Calculated properties

DFT (r2SCAN) predicts that Heusler Pd₂ZrIn has a mean atomic volume of 17.8 Å3/atom.
PBE0 predicts that Na₂BaMgV₂O₈ in No. 164 has a mean atomic volume of 13.5 Å3/atom.
DFT (r2SCAN) gives Dy₅Pd₂Bi in No. 140 a mean atomic volume of 25.9 Å3/atom.
DFT (r2SCAN) gives MgPdSn in No. 62 a mean atomic volume of 19.6 Å3/atom.
DFT (r2SCAN) predicts that TaSbAs in No. 129 has a mean atomic volume of 19.9 Å3/atom.
r2SCAN+rVV10 predicts that NaAlTe₂ in No. 140 has a mean atomic volume of 28.7 Å3/atom.
HSE06+D3 gives Zn2ScO2N in Cmcm a mean atomic volume of 11.7 Å3/atom.
DFT (r2SCAN) predicts that PdInSn in No. 216 has a mean atomic volume of 22.1 Å3/atom.
HSE06+D3 gives CuAlSiSe₄ in No. 82 a mean atomic volume of 21.5 Å3/atom.
DFT (r2SCAN) gives Cs₂Zr₁₁NbTe₈ in No. 65 a mean atomic volume of 30.6 Å3/atom.
DFT-PBE predicts that SrRu₂Si₂ in No. 139 has a mean atomic volume of 18.5 Å3/atom.
DFT (r2SCAN) gives Hf₄N₅ in No. 87 a mean atomic volume of 12.6 Å3/atom.